{"compound": "C10Cl4N4S4", "space_group": "P2_1/c", "method": "HSE03", "theoretical min. direct gap [eV]": 2.250}
{"compound": "AlIn5P4Sb2", "space_group": "Cm", "method": "r²SCAN+D3(BJ)", "theoretical min. direct gap [eV]": 0.352}
{"compound": "NaGaAsH", "space_group": "P63mc", "method": "DFT (r2SCAN)", "theoretical min. direct gap [eV]": 1.810}
{"compound": "C24H16S2", "space_group": "P2_1", "system": "P = 1 GPa", "method": "B3LYP", "theoretical min. direct gap [eV]": 2.878}
{"compound": "C8H8OS2", "space_group": "P-1", "system": "+0.5% biaxial strain in the (001) plane", "method": "GW (G₀W₀@r²SCAN)", "theoretical min. direct gap [eV]": 4.081}
{"compound": "In3Ga4SbAs6", "space_group": "Cm", "method": "hybrid DFT (HSE06)", "theoretical min. direct gap [eV]": 0.314}
{"compound": "sodium chromate", "space_group": "R-3", "system": "biaxial ε_∥ = -1%, (0001) plane", "method": "hybrid DFT (HSE06)", "theoretical min. direct gap [eV]": 4.405}
{"compound": "MgPbSe2", "space_group": "I-42d", "method": "hybrid DFT (HSE06)", "theoretical min. direct gap [eV]": 2.327, "harmonic average of the effective mass of holes over crystal directions [m₀]": 0.667}
{"compound": "C7H3ClN2O2", "space_group": "P-1", "system": "P = 3 GPa", "method": "HSE06+D3(BJ)", "theoretical min. direct gap [eV]": 3.578}
{"compound": "K2HfBr5I", "space_group": "I4mm", "system": "using the Tl2HfBr5I cell parameters", "method": "M11", "theoretical min. direct gap [eV]": 8.723, "50th-percentile optical transition energy [eV]": 14.17}
{"compound": "CH3F2NOS", "space_group": "P-1", "method": "DD-r²SCANH", "theoretical min. direct gap [eV]": 9.766}
{"compound": "C16H8Te3", "space_group": "P2_12_12_1", "method": "r²SCAN+rVV10", "theoretical min. direct gap [eV]": 2.158}
{"compound": "LuSbO4", "space_group": "P2/c", "system": "using the LuBiO4 cell parameters", "method": "hybrid DFT (HSE06)", "theoretical min. direct gap [eV]": 3.420}
{"compound": "C6H18B3Cl6N3Si3", "space_group": "R3c", "method": "DD-RSH-CAM", "theoretical min. direct gap [eV]": 8.902}
{"compound": "wurtzite ZnSe", "space_group": "P63mc", "observed": "band gap = 2.83 eV (wurtzite)", "method": "hybrid DFT (HSE06)", "theoretical min. direct gap [eV]": 2.475}
{"compound": "KGaSe2", "space_group": "I-42d", "system": "using the KInSe2 cell parameters", "method": "hybrid DFT (HSE06)", "theoretical min. direct gap [eV]": 2.432, "harmonic average of the effective mass of holes over crystal directions [m₀]": 0.753}